First-principles data

Calculations on trigonal KRhO2 (#164) with r2SCAN+D3(BJ)-ATM yield a harmonic average of the effective mass of holes over crystal directions of 3.436 m0.

With r2SCAN+D3(BJ)-ATM, we obtain for tetragonal Na2MgSnSe4 (#82) a harmonic average of the effective mass of holes over crystal directions of 0.630 m0.

Calculations on orthorhombic RbH2SI (#51) with r2SCAN+D3(BJ)-ATM yield a harmonic average of the effective mass of holes over crystal directions of 1.379 m0 and a maximum zone-centre phonon frequency ω_max of the modelled cell of 2522 cm^-1.

Calculations on Y4Te3Se4 (C2/m) with LDA (remark: doubtful) yield a harmonic average of the effective mass of holes over crystal directions of 0.309 m0.

Calculations on GaAl2BSb4 (Pm) with LDA yield a harmonic average of the effective mass of holes over crystal directions of 0.138 m0.

Calculations on tetragonal LiCd2GaS4 (#121) with r²SCAN yield a harmonic average of the effective mass of holes over crystal directions of 0.527 m0.

Calculations on cubic KSrAs (#216) with TASK (remark: doubtful) yield a harmonic average of the effective mass of holes over crystal directions of 1.695 m0.

With LDA, we obtain for Sc4SnO8 (C2/m) a harmonic average of the effective mass of holes over crystal directions of 4.184 m0.

With rev-vdW-DF2, we obtain for HfSnGe2O8 (Cm) (remark: doubtful) a harmonic average of the effective mass of holes over crystal directions of 6.407 m0.

Calculations on monoclinic CsAcSeS (#10) with r2SCAN+D3(BJ)-ATM (remark: doubtful) yield a harmonic average of the effective mass of holes over crystal directions of 0.708 m0.

With WC, we obtain for cubic Na3SH (#221) a harmonic average of the effective mass of holes over crystal directions of 1.371 m0.

With r²SCAN, we obtain for YHSSe (P21/m) (remark: doubtful) a harmonic average of the effective mass of holes over crystal directions of 0.540 m0.

Calculations on triclinic ZnCdHgO3 (#1) with HSE06 yield a harmonic average of the effective mass of holes over crystal directions of 0.361 m0.

Calculations on In2Al4P5Sb (P3m1) with TASK yield a harmonic average of the effective mass of holes over crystal directions of 0.305 m0.

With rSCAN, we obtain for orthorhombic RbO (#71) a harmonic average of the effective mass of holes over crystal directions of 2.670 m0.

Calculations on trigonal InAlPSb (#156) with TASK yield a harmonic average of the effective mass of holes over crystal directions of 0.267 m0.

Calculations on rhombohedral InGa3Ge4O14 (#166) with r2SCAN+D3(BJ) (remark: doubtful) yield a harmonic average of the effective mass of holes over crystal directions of 1.098 m0.

With PBEsol+U, we obtain for LiVS3 (Cm) a harmonic average of the effective mass of holes over crystal directions of 1.659 m0.

Calculations on cubic LiHfRhGe (#216) with PBEsol (remark: doubtful: two programs disagree under PBEsol) yield a harmonic average of the effective mass of holes over crystal directions of 0.874 m0.

With r2SCAN+SOC, we obtain for SrCaBr4 (Cmmm) a harmonic average of the effective mass of holes over crystal directions of 2.001 m0.

Calculations on trigonal TiSi2C3 (#156) with r²SCAN yield a harmonic average of the effective mass of holes over crystal directions of 0.779 m0.

Calculations on cubic LiVOsSn (#216) with r²SCAN yield a harmonic average of the effective mass of holes over crystal directions of 0.576 m0.

Calculations on hexagonal KBrF2 (#194) with r²SCAN yield a harmonic average of the effective mass of holes over crystal directions of 2.268 m0.

Calculations on Pb3CdSeTe3 (Amm2) with r²SCAN yield a harmonic average of the effective mass of holes over crystal directions of 0.154 m0.